PBEsol gives CsK2F3 [P-3m1] (remark: without LO-TO splitting) an ω_max(Γ) of 273 cm^-1.
EAM (force field) gives tetragonal CoPt₃ [P4/mmm] (remark: without LO-TO splitting) an ω_max(Γ) of 235 cm^-1.
PBEsol predicts that cubic Sn₄As₃P [Pm3̄m] (remark: without LO-TO splitting) has an ω_max(Γ) of 176 cm^-1.
LDA predicts that orthorhombic LiO₂I [Cmcm] (remark: doubtful: it relaxed to a cell whose proportions differ from the given one's by over 8%; without LO-TO splitting) has an ω_max(Γ) of 546 cm^-1.